Calculated properties

Crystal; Space group; Theory; Lowest optical phonon at the zone centre (negative if imaginary) [cm⁻¹]
Al3P2As; P3m1; PBEsol+D3; 72.44